- the reaction H2O* → OH* + H* on Mo(321) precovered with 3.6 N(CH3)2 per nm², 1.11 nm² cell: r²SCAN+rVV10//rev-vdW-DF2 (remark: the same calculation in rev-vdW-DF2 missed its lab check on clean surfaces' barriers) activation barrier relative to the adsorbed reactant 0.32 eV, reverse activation energy relative to the separately adsorbed products 2.41 eV, transition-state energy relative to that on the clean surface, both referenced to the gas phase 0.28 eV